Computed values

## Ga5 In3 S2 Se6 [P3m1], neutral Ga vacancy (V_Ga) (site 5 of 5), 48-atom cell
HSE06+D3(BJ) results
theoretical maximum bandgap in the neighbourhood of the Fermi energy: 0.463 eV
theoretical ε(lowest unoccupied) − ε(highest occupied): 0.000 eV

## Ag2In [I41/amd]
r2SCAN results
theoretical VBM–CBM gap: 0.00 eV

## WAl5 [P6322], Re substituting for W, 25% Re
HSE06 results
average DOS within approximately ±0.4 eV of the Fermi level: 0.165 states/eV per atom

## Ba4Ga6Al8SiGe [I-42m]
PBEsol results
ΔH_f: -0.39 eV per atom

## Ag1 Cu1 Ge1 Te4 Zn1 [I4̄], Cd on the Zn site (Cd_Zn), 1 in 5
vdW-DF2 results
remark: doubtful: it includes the strain energy of another functional's geometry
energy of substitution: 0.06 eV

## CuF₃ (copper trifluoride) [C2/m], 2D slab, 2 layers
LDA results
net spin moment: 0.50 μ_B/atom

## Co6Cu2AgAl6 [Fmmm]
BEEF-vdW results
theoretical VBM–CBM gap: 0.00 eV

## LaCo2B2 [I4/mmm]
r2SCAN results
average DOS within approximately ±0.2 eV of the Fermi level: 0.413 states/eV per atom

## Ta4 Ti1 Tl3 [Cmmm]
PET-OMat-S (machine-learned potential) results
elastic-constant Debye temperature T_D: 228.4 K

## Ta4SeS11 [Pm]
r²SCAN+D3(BJ) results
lattice parameter a: 9.468 Å
lattice parameter b: 3.394 Å
c: 9.821 Å
mass density: 6.356 g/cm³
mean NN distance: 2.469 Å
β (conventional cell): 107.0 degrees

## Ir5 Ru1 Si4 Ta2 [I4/mmm]
PBEsol results
remark: doubtful: the average over energy may be far from the value at the Fermi level itself, and can even change the other way
average DOS within approximately ±0.4 eV of the Fermi level: 0.482 states/eV per atom

## Mg3 Se4 Sn1 [I4̄2m], Pb on the Sn site (Pb_Sn), 1 in 5
HSE06 results
remark: doubtful: it includes the strain energy of another functional's geometry
energy of substitution: -0.58 eV